DFT results

RPBE gives oxygen diffusion in bulk body-centered cubic niobium (remark: the same calculation in r2SCAN missed its lab check) an energy of the substitutional O above the most stable state of O there of 1.83 eV and an energy of the interstitial O above the most stable state of O there of 0.00 eV.
DFT-PBEsol predicts that GB diffusion of O in fcc Cu, Σ9 (221)[1-10] symmetric tilt boundary (remark: the same calculation in r2SCAN missed its lab check) has an energy of the substitutional O above the most stable state of O there of 0.28 eV and an energy of the interstitial O above the most stable state of O there of 0.00 eV.
RPBE gives oxygen diffusing through bulk aluminum (remark: the same calculation in r2SCAN missed its lab check) an energy of the substitutional O above the most stable state of O there of 0.50 eV and an energy of the interstitial O above the most stable state of O there of 0.00 eV.
DFT-PBEsol predicts that O diffusion along the Σ5 (310)[001] symmetric tilt grain boundary in bcc Ta (remark: the same calculation in r2SCAN missed its lab check) has an energy of the substitutional O above the most stable state of O there of 0.64 eV and an energy of the interstitial O above the most stable state of O there of 0.00 eV.
DFT-PBEsol gives O diffusion along the Σ11 (113)[1-10] symmetric tilt grain boundary in fcc Au (remark: the same calculation in r2SCAN missed its lab check) an energy of the substitutional O above the most stable state of O there of 0.27 eV and an energy of the interstitial O above the most stable state of O there of 0.00 eV.
RPBE gives GB diffusion of O in fcc Ir, Σ9 (221)[1-10] symmetric tilt boundary (remark: the same calculation in r2SCAN missed its lab check) an energy of the substitutional O above the most stable state of O there of 0.00 eV and an energy of the interstitial O above the most stable state of O there of 0.18 eV.